Calculated properties

GaN, pair made of an Al dopant on a Ga site and a Mn dopant on a Ga site, charge -1, spin 5/2, about C1 symmetry, nucleus: Mn with 4 N at 2.07 to 2.08 Å, part of the defect and with the most spin / r2SCAN on HSE06 geometries (remark: not checked against measurements) / ⁵⁵Mn quadrupole coupling constant CQ 2.36 MHz
cubic BN, Mn dopant on a B site, charge +2, spin 1, about Td symmetry, nucleus: Mn with 4 N at 1.73 Å, part of the defect and with the most spin / hybrid DFT (HSE06) (remark: not checked against measurements) / ⁵⁵Mn quadrupole coupling constant CQ 0.00 MHz